Simulation summary

compound  symmetry  case  theory  surface energy referenced to the bulk and molecular H$_{2}$ [J m-2]
hexagonal-diamond Ge  P63/mmc  (0001) surface, 16.5 Å film, hydrogen-capped  r2SCAN  0.289